According to HSE, Li6NI2F [Pmmn] has a calculated band gap of 3.18 eV.

At the HSE level, Cs3KTh2S6 [C2/m] shows a calculated band gap of 2.91 eV.